Simulation summary

At the PET-OMat-S (machine-learned potential) level, intermetallic LaAgGa2Al (I-4m2) shows a bulk modulus B of 74 GPa.
At the DFT (LDA) level, LiLuPdSn (F-43m) shows a bulk modulus B of 107 GPa.
According to DFT-HSE06, MnPd2 (Immm) (remark: not the ground state) has a bulk modulus B of 133 GPa.
At the DFT-PBEsol level, lutetium zirconium niobium oxide (LuZr2NbO8) (I-4) shows a bulk modulus B of 173 GPa.
According to DFT-PBEsol, Na2CdSTe (P3m1) has a bulk modulus B of 28 GPa.
At the HSE06+D3(BJ) level, indium aluminum oxide (InAlO3) (C2/m) shows a bulk modulus B of 154 GPa.
According to HISS, intermetallic MgNiGa (I4mm) has a bulk modulus B of 85 GPa.
At the DFT (LDA) level, barium calcium arsenide (BaCaAs2) (P-6m2) shows a bulk modulus B of 47 GPa.
According to DFT-HSE06, intermetallic WMnFeAl (F-43m) has a bulk modulus B of 274 GPa.
At the DFT-PBEsol level, intermetallic HfVW2 (F-43m) shows a bulk modulus B of 222 GPa.
At the SG4 level, BaLuCuSe3 (Cmcm) shows a bulk modulus B of 54 GPa.
According to SevenNet-0 (machine-learned potential), intermetallic TiPtAl5 (P4/mmm) has a bulk modulus B of 109 GPa.
At the PBE0 level, MgIn2SiO6 (R-3) shows a bulk modulus B of 162 GPa.
According to PET-OMAD-S (machine-learned potential), intermetallic ScHgZnAl (F-43m) has a bulk modulus B of 82 GPa.
At the WC level, BaMg2P2O8 (P-3) shows a bulk modulus B of 75 GPa.
At the DFT-PBEsol level, cesium rubidium iodide (CsRb4I5) (Immm) shows a bulk modulus B of 11 GPa.
At the DFT-HSE06 level, cesium gold iodide (Cs3AuI2) (I4/mmm) shows a bulk modulus B of 8 GPa.
At the PET-MAD-S 1.6 (machine-learned potential) level, intermetallic SrMgPd2Zn (I-4m2) shows a bulk modulus B of 65 GPa.
According to SevenNet-0 (machine-learned potential), intermetallic Y6AgAu3In2 (I4mm) has a bulk modulus B of 67 GPa.
At the DFT-PBEsol level, Pb8S3Se4Te (R3m) shows a bulk modulus B of 55 GPa.
At the DFT-PBEsol level, In4C2SSe (I-4) shows a bulk modulus B of 83 GPa.
At the DFT-PBEsol level, RbCsMgBr2Cl2 (I4mm) shows a bulk modulus B of 19 GPa.
According to MACE-MPA-0 (machine-learned potential), HgRhNiIn (F-43m) has a bulk modulus B of 131 GPa.
At the PET-MAD-S 1.6 (machine-learned potential) level, intermetallic MgTiRuIr (F-43m) shows a bulk modulus B of 173 GPa.